MACE-MPA-0 (machine-learned potential) predicts that Sc4TiO4Se4 [C2/m, no. 12] (remark: without LO-TO splitting) has a highest zone-center phonon frequency of 546 cm⁻¹.

PET-OMAD-S (machine-learned potential) predicts that BaPtZn3 [I4mm, no. 107] (remark: without LO-TO splitting) has a highest zone-center phonon frequency of 164 cm⁻¹.

PET-MAD-S 1.6+D3(BJ) (machine-learned potential) predicts that PdP2S6 [C2] (remark: without LO-TO splitting) has a highest zone-center phonon frequency of 572 cm⁻¹.

SevenNet-0 (machine-learned potential) gives Au3Cu2 [Immm] (remark: doubtful: it relaxed to a cell whose proportions differ from the given one's by over 8%; without LO-TO splitting) a highest zone-center phonon frequency of 162 cm⁻¹.

PET-OMat-S (machine-learned potential) predicts that CoNi2Cu2 [P-3m1, no. 164] (remark: without LO-TO splitting) has a highest zone-center phonon frequency of 283 cm⁻¹.

PET-MAD-S 1.6 (machine-learned potential) gives ZnNbF6 [R-3, no. 148] (remark: without LO-TO splitting) a highest zone-center phonon frequency of 634 cm⁻¹.

PET-OMat-S+D3(BJ) (machine-learned potential) predicts that WMoS2Se2 [Pmc21] (remark: without LO-TO splitting) has a highest zone-center phonon frequency of 425 cm⁻¹.

PET-OMat-S (machine-learned potential) predicts that Y3Fe2B2N3 [I4/mmm, no. 139] (remark: without LO-TO splitting) has a highest zone-center phonon frequency of 921 cm⁻¹.

PBEsol gives Pt5Ni4 [I4/mmm, no. 139] (remark: without LO-TO splitting) a highest zone-center phonon frequency of 217 cm⁻¹.

SevenNet-l3i5+D3(BJ) (machine-learned potential) gives Sn2PtS6 [C2/m, no. 12] (remark: without LO-TO splitting) a highest zone-center phonon frequency of 321 cm⁻¹.

MACE-MPA-0+D3(BJ) (machine-learned potential) gives B2CS [I-42d, no. 122] (remark: without LO-TO splitting) a highest zone-center phonon frequency of 727 cm⁻¹.

PET-OMat-S (machine-learned potential) predicts that Hf2IrPd [Cmcm, no. 63] (remark: without LO-TO splitting) has a highest zone-center phonon frequency of 171 cm⁻¹.

PET-OMat-S (machine-learned potential) predicts that Y3Cu2In3 [P-62m, no. 189] (remark: without LO-TO splitting) has a highest zone-center phonon frequency of 153 cm⁻¹.

PET-OMat-S (machine-learned potential) gives Ni3Cu4 [C2/m, no. 12] (remark: without LO-TO splitting) a highest zone-center phonon frequency of 290 cm⁻¹.

PBEsol predicts that TaGeSb [P4/nmm, no. 129] (remark: without LO-TO splitting) has a highest zone-center phonon frequency of 237 cm⁻¹.

PBEsol gives Na2ZnPH [P21/m] (remark: without LO-TO splitting) a highest zone-center phonon frequency of 1204 cm⁻¹.

r²SCAN predicts that Rh3Ni [I4/mmm, no. 139] (remark: doubtful; without LO-TO splitting) has a highest zone-center phonon frequency of 244 cm⁻¹.

PBEsol predicts that TaNbInC [P-6m2, no. 187] (remark: without LO-TO splitting) has a highest zone-center phonon frequency of 667 cm⁻¹.

PBEsol predicts that CoNi5 [P4/mmm] (remark: without LO-TO splitting) has a highest zone-center phonon frequency of 299 cm⁻¹.

PBEsol gives Y2ZrRh3 [P-3m1, no. 164] (remark: without LO-TO splitting) a highest zone-center phonon frequency of 190 cm⁻¹.

PET-OMat-S (machine-learned potential) predicts that Mg5MnPt6 [Immm, no. 71] (remark: without LO-TO splitting) has a highest zone-center phonon frequency of 327 cm⁻¹.

MACE-MPA-0 (machine-learned potential) predicts that Rb2VCl4Br2 [I4/mmm, no. 139] (remark: without LO-TO splitting) has a highest zone-center phonon frequency of 310 cm⁻¹.

PET-OMat-S (machine-learned potential) predicts that IrAl6Si2 [P-62m, no. 189] (remark: without LO-TO splitting) has a highest zone-center phonon frequency of 358 cm⁻¹.

SevenNet-l3i5 (machine-learned potential) predicts that AuZnGe [F-43m, no. 216] (remark: without LO-TO splitting) has a highest zone-center phonon frequency of 125 cm⁻¹.

SevenNet-l3i5 (machine-learned potential) predicts that ordered PtGe0.5Si0.5 [Pmma, no. 51] (remark: without LO-TO splitting) has a highest zone-center phonon frequency of 294 cm⁻¹.

PBEsol predicts that NiSbTe [P213] (remark: without LO-TO splitting) has a highest zone-center phonon frequency of 210 cm⁻¹.

PET-OMAD-S+D3(BJ) (machine-learned potential) gives ZrSe2Cl2 [C2/m, no. 12] (remark: without LO-TO splitting) a highest zone-center phonon frequency of 311 cm⁻¹.

rVV10 gives ZrSnS3Se [Cm, no. 8] (remark: without LO-TO splitting) a highest zone-center phonon frequency of 309 cm⁻¹.

PBEsol predicts that Ag4Al7 [C2/m, no. 12] (remark: without LO-TO splitting) has a highest zone-center phonon frequency of 327 cm⁻¹.

PBEsol predicts that La6CSb2 [Fm-3m] (remark: without LO-TO splitting) has a highest zone-center phonon frequency of 340 cm⁻¹.

rVV10 predicts that ZrNiBi [Cmcm, no. 63] (remark: without LO-TO splitting) has a highest zone-center phonon frequency of 244 cm⁻¹.

PBEsol gives Sr3In4Ga2 [C2/m] (remark: without LO-TO splitting) a highest zone-center phonon frequency of 177 cm⁻¹.